Computed values

r2SCAN predicts that NaCaLuF6 (Imm2) has an electronic contribution to the dielectric constant from r2SCAN of 2.19. r2SCAN predicts that the Fe-Ga compound Fe7Ga3 (R-3m, #166) has a maximum local magnetic moment of 2.72 Bohr magnetons, a μ_0M_s of 1.68 T, an absolute DOS spin polarization at E_F of 64 % and a ferromagnetic stabilization energy relative to the lowest competing magnetic order of 33 meV per magnetic atom. r2SCAN gives Nb2B3 (Cmcm) a B_0 of 288 GPa. r2SCAN gives the (110) surface of CoSn2 (cobalt distannide) (I4/mcm, #140) a surface energy of 0.74 J/m^2. DD-RSH-CAM gives chalcopyrite-type zinc silicon phosphide a calculated DD-RSH-CAM band gap of 2.03 eV. Experiment gives it a band gap of 2.07 eV (chalcopyrite, 298 K, pseudodirect, possibly indirect). PBEsol gives cerium aluminum nitride (Ce3AlN) (Pm-3m, #221) a ρ of 6.95 g cm⁻³, an energy relative to the most stable decomposition products of 28 meV/atom and a density of states at the Fermi level of 1.68 per eV per atom. r2SCAN predicts that cesium zinc phosphide (CsZnP) (P4/nmm, #129) has an atomic volume of 26.9 Å³/atom. PBEsol predicts that scandium zirconium carbide (Sc2Zr3C4) (C2/m, #12) has an atomic volume of 14.2 Å³/atom. HSE06 gives alpha-strontium cyanamide a calculated minimum vertical gap between the valence and conduction bands of 5.56 eV and a calculated electronic band gap E_g with SOC included of 4.90 eV. PBEsol predicts that the (112) surface of La-Ir compound La4Ir (I4_1/amd, #141) has a surface energy of 0.80 J/m^2. r2SCAN gives a Be interstitial defect (Be_i) in zinc hafnium nitride (ZnHf3N2) (P6_3/mmc, #194) a binding energy E_b of one inserted Be atom of 1.28 eV, a volume occupied by a single inserted Be atom of 1.5 Å3 and a change in total magnetic moment of the cell on adding one Be atom of 0.00 Bohr magnetons. r2SCAN predicts that BaTa2O6 (barium metatantalate) (P-31m, #162) has a low-frequency dielectric constant of 15.5. As measured, BaTa2O6 (phase not stated) has a static permittivity of 22 (film, sputtered). r2SCAN+rVV10 gives the (041) surface of HfSe5 (Cmcm) a surface energy of 0.26 J/m^2. r2SCAN gives beryllium lead phosphide (BePbP2) (I-42d, #122) a ρ of 5.52 g cm⁻³, an energy relative to the most stable decomposition products of 201 meV/atom and a cohesive energy (E_coh) of 3.45 eV per atom. r2SCAN+rVV10 gives indium tin fluoride (InSnF3) (Cm, #8) a magnetic moment of 0.00 Bohr magnetons per atom. r2SCAN gives HoInO3 (P63cm) (remark: 4f moments left out) a magnetic moment of 0.00 Bohr magnetons per atom.